Calculated properties

[r2SCAN+U] ZnCo(SeO3)2 (space group C2, no. 5): formation energy = -1.15 eV per atom
[the RPA on formation and cohesion (on PBEsol's orbitals)] Mg2NbN3 (space group C2/m, no. 12): formation energy by the RPA = -1.09 eV per atom
[r2SCAN+U] VTcOF5 (space group P2/c): formation energy = -2.64 eV per atom
[HSE06 hybrid DFT] KAl(SO4)2 (space group P-3m1, no. 164): calculated band gap = 7.67 eV
[r2SCAN+rVV10] cubic perovskite CsCuCl3: density = 4.30 g/cm³, cohesive energy = 3.21 eV/atom, states at Fermi level = 0.317 per eV per atom
[DFT (PBE)] Ta5W2Os2Cu (space group R-3m): volume = 16.4 Å³ per atom
[r2SCAN meta-GGA] Rb2BaW2O8 (space group R-3m, no. 166): volume = 18.4 Å³ per atom
[r2SCANh] Co2Al3V5O20 (space group Cmcm, no. 63): volume = 10.6 Å³ per atom
[r2SCAN+rVV10] MgBeI4 (space group I4_1/a, no. 88): density = 4.18 g/cm³, energy above competing phases = 53 meV/atom, cohesive energy = 2.80 eV/atom
[r2SCAN+U] K2Mn2V9O17 (space group P1, no. 1): calculated band gap = 0.41 eV
[DFT (PBE)] Mg4Ti4B6O5 (space group P-3m1, no. 164): volume = 9.2 Å³ per atom
[r2SCAN+rVV10] Cs2MgHfTe4 (space group C222, no. 21): volume = 41.7 Å³ per atom
[r2SCAN meta-GGA] Rb3K2Au4Cl (space group R-3m): volume = 32.3 Å³ per atom
[r2SCAN meta-GGA] Ce2GdTh6 (space group I4mm): shear modulus = 31.2 GPa, Young's modulus = 74 GPa
[r2SCAN+rVV10] Tl3SbS4 (space group I-43m, no. 217): density = 6.36 g/cm³, energy above competing phases = 27 meV/atom, cohesive energy = 3.13 eV/atom [expt.: Tl3SbS4 (P1): density 6.45 g/cm³ (X-ray density, X-ray diffraction)]
[r2SCAN+U] Na2Cr2TcO6 (space group Cm) (remark: the magnetic order is undecided): largest atomic moment = 2.41 μB, magnetisation = 0.28 T, lead of parallel spins over the best other order = -65 meV per magnetic atom